When Cu6AsPS8 (Pm) is calculated with r2SCAN meta-GGA (remark: doubtful: it includes the strain energy of another functional's geometry), the alloy formation enthalpy from the Pmn21 parent compounds Cu3PS4 and Cu3AsS4 is 1.741 meV atom⁻¹.